Computed values

GGA-PBEsol predicts that Ga2PBi (I-42d) has a mean atomic volume of 25.1 Å³ per atom.